DFT results

According to HSE, Sr2ReO4 [No. 85] has a net magnetic moment of 0.00 μB/atom.
At the r2SCAN+U level, Lu2Mn2O5 [No. 58] shows a net magnetic moment of 0.00 μB/atom.